{"formula": "Gd2Si2O7", "sg": "P2_1/c", "case": "V_{O}⁰ (site 4 of 4), 44-atom simulation cell, with respect to the elemental phases", "xc": "HSE06", "remark": "doubtful: it includes the strain energy of another functional's geometry", "formation energy E_f [eV]": 6.08}
{"formula": "YbRu2P2", "sg": "I4/mmm", "case": "Ru_{Yb}⁰, 25 atoms/cell", "xc": "optB88-vdW", "density of states N(E) averaged over approximately E_F ± 0.4 eV [states/eV per atom]": 0.409}
{"formula": "Ta6Nb", "sg": "R-3", "xc": "HSE12s", "theoretical energy gap [eV]": 0.00}
{"formula": "BaSr2Ag3O6", "sg": "C2/m", "xc": "HSE06", "density of states N(E) averaged over approximately E_F ± 0.4 eV [states/eV per atom]": 0.123}
{"formula": "Li2SnO3", "sg": "Cmc2_1", "xc": "PBEsol", "theoretical energy gap [eV]": 2.13}
{"formula": "Ga8As5N3", "sg": "I4/mmm", "xc": "HSE06", "remark": "doubtful: it includes the strain energy of another functional's geometry", "ΔH_f [eV/atom]": 0.40}
{"formula": "La2Ru3Ni", "sg": "R-3m", "case": "neutral Ru-on-La antisite, 24-atom cell", "xc": "LDA", "density of states N(E) averaged over approximately E_F ± 0.4 eV [states/eV per atom]": 1.156}
{"formula": "Sc2SbS(11-20) surface", "sg": "R3m", "case": "3.7 Å slab", "xc": "PBEsol", "WF [eV]": 4.07}
{"formula": "LuOBr", "sg": "R-3m", "case": "sheet, 2 layers", "xc": "HSE06+D3", "electron affinity χ [eV]": 2.83}
{"formula": "BaVF6(11-20) surface", "sg": "R-3m", "case": "11.1 Å slab", "xc": "r²SCAN+rVV10", "largest atomic spin magnetic moment [μ_B]": 0.826}
{"formula": "RuWO5(100) surface", "sg": "Pmma", "case": "5.8 Å slab", "xc": "rev-vdW-DF2", "remark": "doubtful: it includes the strain energy of another functional's geometry", "surface energy σ [J m-2]": 1.09}
{"formula": "Y3RuIn3Ge2(10-10) surface", "sg": "P-62m", "case": "6.3 Å slab", "xc": "r2SCAN", "mean NN distance [Å]": 2.835, "distance between the top and bottom atomic planes of the slab [Å]": 4.852, "minimum distance between any two atoms [Å]": 2.748}